[HSE] bixbyite In2O3 (Ia-3, cubic), Si-for-In substitution next to an interstitial H atom: total magnetisation (charge state +2) = 0 Bohr magnetons
[HSE] α-GaN, Li-for-Ga substitution next to a Sc-for-Ga substitution: total magnetisation (charge state -1) = 1 Bohr magnetons, total magnetisation (charge state -2) = 0 Bohr magnetons